First-principles data

CaLa<sub>2</sub>O<sub>4</sub> (Fd-3m) | r2SCAN+D3(BJ) (remark: without LO-TO splitting) | highest phonon wavenumber at q = 0 (without LO–TO splitting) 493 cm^-1
CsKLuInCl<sub>6</sub> (R3) | PBEsol | single-crystal elastic constant C33 17.71 GPa | single-crystal elastic constant C44 4.93 GPa | VRH Poisson's ratio 0.377 | longitudinal sound velocity v<sub>l</sub> (polycrystalline) 2.587 km/s | polycrystalline transverse sound velocity 1.149 km/s | Debye temperature Θ<sub>D</sub> from the average sound velocity 121.1 K